First-principles data

Crystal; Space group; System; Theory; Remark; Result
monoclinic ordered PbGe0.5Si0.5Te4; C2/m; -; GGA-PBEsol; without LO-TO splitting; top zone-centre optical mode 257 cm-1
orthorhombic SiSSe; Ima2; -; SCAN+rVV10; doubtful: it relaxed to a cell whose proportions differ from the given one's by over 8%; volume per atom 26.4 Å^3/atom
rhombohedral La2SH4; R-3m; using the Ac2SH4 cell parameters; GGA-PBEsol; without LO-TO splitting; top zone-centre optical mode 951 cm-1
cubic Cu2O; Pn-3m; -; GGA-PBEsol; -; min. optical phonon freq. at Γ (imag. as negative) 67.85 cm-1
monoclinic BiSbSeTe2; P2/m; -; rVV10; -; bulk modulus 35 GPa
cubic CSe2; Pa-3; -; LDA; without LO-TO splitting; top zone-centre optical mode 1293 cm-1
tetragonal Ti5MoSi2; P-4m2; -; HSE12s+SOC; -; density of states N(E) averaged over approximately EF ± 0.2 eV 1.106 states/eV per atom
hexagonal ordered Hf0.25Zr0.5Ti0.25N; P-6m2; -; r2SCAN+SOC; -; volume per atom 11.3 Å^3/atom
Sr2GeI6; R-3m; -; PET-OMAD-S+D3(BJ) (machine-learned potential); -; "C44 8.78 GPa; ν (Hill average) 0.295"
monoclinic ordered WNbSi1.5Ge0.5; Pm; -; HSE; -; theoretical bandgap 0.00 eV
β-AuSe; -; under uniaxial strain of +1.5% in the [001] direction; optB88-vdW; without LO-TO splitting; top zone-centre optical mode 208 cm-1
MgZnPb2As4; I-4; on the lattice of MgZnSn2As4; HSE; -; theoretical direct gap Eg,dir 0.276 eV